Compound  Symmetry  Case  Theory  Remark  Result
wurtzite AlN  P63mc  Sc on Al's site next to Y on Al's site  HSE06 hybrid DFT  -  (0/+1) donor level above the valence band 0.11 eV; (0/+1) donor level below the conduction band 5.49 eV; (-1/0) acceptor level above the valence band 5.38 eV; (-1/0) acceptor level below the conduction band 0.22 eV
triclinic Y<sub>4</sub>Zr<sub>3</sub>O<sub>12</sub> (001) surface  P-1  outermost layer 2 O, subsurface Zr, from the bulk band edges  r2SCAN meta-GGA  -  ionization potential 6.97 eV
RbO3  P21/c  (10-1) surface, ending in O over Rb, from the bulk band edges  r2SCAN meta-GGA  -  EA 3.29 eV
orthorhombic ScRhSi (101) surface  Pnma  outermost layer Sc<sub>2</sub>Si, subsurface Rh  r2SCAN meta-GGA  -  mean tensile surface stress (τ<sub>11</sub> + τ<sub>22</sub>)/2 0.4 N/m
Ca2SnS4  Pnma  (121) surface, ending in S over 2 S  r2SCAN+rVV10  -  surface formation energy 0.65 J/m2
Zr<sub>x</sub>Ni<sub>1−x</sub>O<sub>2</sub> (x = 0.938)  P2<sub>1</sub>/c  random solid solution  r2SCAN meta-GGA  -  ΔH<sub>mix</sub> 31.8 meV/atom; solid-solution interaction parameter W 1.630 eV per shared site; net spin magnetization 0.00 μ_B/atom; density ρ 5.75 g cm⁻³; relative volume deviation from Vegard's law 0.7 %
orthorhombic Au<sub>2</sub>(SeO<sub>3</sub>)<sub>2</sub>(SeO<sub>4</sub>)  Cmc2<sub>1</sub>  Sr incorporated on the Au sublattice  r2SCAN+rVV10 with HSE06 band edges  further charges may be stable  zero-phonon line for hole capture in charge state -1 1.43 eV; lattice relaxation energy for hole capture by the -1 charge state 0.38 eV; average phonon energy ⟨ħω⟩ for hole trapping at a defect of charge -1 21 meV; lower-bound estimate of the Huang–Rhys parameter S for hole trapping in charge state -1 17.8; classical barrier for nonradiative hole capture in charge state -1 0.74 eV; luminescence peak if a centre of charge -1 captures a hole radiatively 1.06 eV
β-Ga<sub>2</sub>O<sub>3</sub>  C2/m  Mg incorporated on the Ga sublattice complexed with In incorporated on the Ga sublattice  r2SCAN meta-GGA  -  (-1/0) acceptor level above the valence band 0.23 eV